Computed values

We ran r²SCAN on r²SCAN+rVV10 geometries on an N atom (in C6H19AlN3; bonded to 2 C and Al; accepting an H bond from O) of reacted Al(NMe2)3 (turned into C6H19AlN3 (with H from the slab, on O)) on (OH + H)/Si(100)-(2×1) (one pair per dimer, all OH on one side of the row) (surface concentration Γ = 0.85 nm⁻²) (remark: the surface is metastable, as it has a lower form; other products may be lower) and found that its ground-state Bader charge of N is -1.48 e, its Bader charge on core-ionised N, counting the hole's positive charge is -1.30 e and its adsorbate's uptake of Bader electrons in response to core ionisation (overstates the charge transfer) is 0.13.

We ran harmonic transition-state theory on r²SCAN+rVV10//rev-vdW-DF2 on *Al(C2H5)3 decomposition to *Al(C2H5)2 + *C2H5 over the Al-terminated (110) facet of Al3Ti already covered by 7.1 Br adatoms per nm² (1.4 nm² of surface per periodic cell) (remark: the same calculation in rev-vdW-DF2 missed its lab check on clean surfaces' barriers; the surface itself rearranges; the layer has a lower arrangement that the search missed; the search may have missed a lower arrangement of the layer; may include a further rebuilding of the surface; only an estimate, as no saddle converged; may be too fast, as any rise to the separated fragments isn't counted) and found that its log10 kf(200 °C) in s⁻¹ is -3.8, its log10 kf(300 °C) in s⁻¹ is -1.2 and its log10 kf(400 °C) in s⁻¹ is 0.6.